We ran PET-MAD on a (210)-oriented surface of tetragonal TiBaO₃ and found that its adsorption energy of intact CH₄ from a machine-learned potential, with geometries optimized by the same potential is -0.38 eV.
When InGeTe in R3̄m, #166 is calculated with r2SCANh, the magnetic moment is 0.00 μB per atom.
When AcMnO3 in Pm-3m is calculated with r2SCAN+rVV10, the particle elongation (Gibbs–Wulff construction) is 1, the flatness of the crystal's equilibrium form is 1, the area-averaged γ of the equilibrium crystal shape (ECS) is 1.477 J m-2, the energy of formation for a particle 5 nanometres in size is -2.950 eV/atom and the Wadell sphericity of the Wulff polyhedron is 0.93.
When PdCs₃Br₅ in P4/mbm, #127 is calculated with HSE06, the computed band gap is 2.89 eV.
When a (022̄1)-oriented surface of CuLi₂Ge₂ in R3̄m, #166 is calculated with r2SCAN, the surface energy per unit area is 0.41 J m-2.
When a (010)-oriented surface of CdMgTe₂ in Pmn2₁, #31 is calculated with r2SCAN+rVV10, the semilocal electron affinity χ = E_vac − EC is 3.85 eV and the ionization energy (IE) calculated with a semilocal XC functional is 5.85 eV.
When a (100)-oriented surface of Ga₅Gd₃O₁₂ in Ia3̄d, #230 is calculated with r2SCAN, the surface energy per unit area is 1.52 J m-2.
We ran r2SCANh on Mg₂GeSiN₄ in Pmn2₁, #31 and found that its ΔHf is -1.01 eV/atom.
We ran r2SCAN on interstitial He in La2Ru12P7 in P-6 and found that its net cell magnetic moment change ΔM for one added He atom is 0.00 Bohr magnetons.
We ran r2SCAN on a (101̄2)-oriented surface of RhB in P6₃/mmc, #194 (remark: on (10−12), with the saddle 0.03 eV below the gas) and found that its kinetic barrier to dissociative adsorption of H₂O gas with the r2SCAN meta-GGA is 0.00 eV.
When Sn replacing Te in ZnCd₇Te₈ in F4̄3m, #216 is calculated with r2SCAN+rVV10, against HSE06's band edges, the donor CTL below the CB minimum is 1.19 eV, the defect luminescence band maximum is 1.13 eV and the classical capture barrier is 1.16 eV.
When SrGaO₄B in Pnma, #62 is calculated with HSE06, the computed band gap is 5.44 eV.